Simulation summary

DFT (PBEsol) run on Pd-Pt-Ni compound Pd3Pt2Ni3 in R3m, No. 160, pressure: 16 GPa finished: net spin moment = 0.42 μB per atom
HSE12s run on Li2RhGa in F-43m, -2.4% biaxial strain in the (001) plane finished: computed band gap = 0.00 eV
TM run on RuAl3 in P63/mmc finished: volume per atom = 15.1 Å^3/atom
HSEsol run on Mo-Au compound MoAu3 in R-3m, No. 166 (remark: without LO-TO splitting) finished: maximum zone-center phonon frequency (no LO-TO splitting) = 199 cm^-1
r2SCAN meta-GGA run on indium aluminum telluride In2AlTe4 in I-4, No. 82 finished: formation energy per atom = -0.42 eV/atom
AM05 run on Pu4As3P in Pm-3m, No. 221, (001) plane strained biaxially by +0.5% finished: DOS near EF (about ±0.2 eV) = 3.861 states/eV per atom, near-EF spin polarization = 97.34 %, maximum atom-resolved spin moment = 4.906 μB
HSE06 hybrid DFT run on SbGaBr6 in R-3, No. 148 finished: computed band gap = 2.12 eV
PET-MAD-S 1.6 (machine-learned potential) run on PbTaNbV2O11 in R3m, No. 160, (0001) plane strained biaxially by +1% finished: total energy per atom referenced to zero strain = 1.660 meV per atom, half-trace of the in-plane stress tensor (compression negative) = 1.788 GPa
r²SCAN+rVV10 run on TiCo6Ge6 in P6/mmm (remark: doubtful: it includes the strain energy of another functional's geometry) finished: formation energy per atom = -0.18 eV/atom
DFT (PBEsol) run on V-Cr-Ir compound VCrIr6 in P4/mmm, No. 123 finished: formation energy per atom = -0.34 eV/atom
DFT (PBEsol) run on Lu2C2N4O in C2/c, No. 15, (001) plane strained biaxially by -1% finished: computed smallest direct gap = 3.664 eV
SevenNet-l3i5 (machine-learned potential) run on silver silicide Ag6Si in R-3m, No. 166 finished: formation energy per atom = 0.12 eV/atom
SevenNet-0 (machine-learned potential) run on molybdenum phosphide MoP2 in Cmc2_1, No. 36 finished: volume per atom = 14.9 Å^3/atom
DFT (PBEsol) run on Ge7Si2C in R3m, at 6 GPa finished: volume per atom = 18.6 Å^3/atom
DFT (PBEsol) run on La3AsS in P21/m finished: formation energy per atom = -1.45 eV/atom
r2SCAN meta-GGA run on 15R-ZnS in R3m, +0.75% shear strain between [1-100] and [11-20] finished: mean nearest-neighbour distance = 2.332 angstrom, minimum first-shell distance around Zn = 2.331 angstrom, longest Zn bond length in the first coordination shell = 2.337 angstrom